Calculated properties

## δ-TaNi3, (100) slab, 6.4 Å thick film
optB88-vdW results
work function: 4.9 eV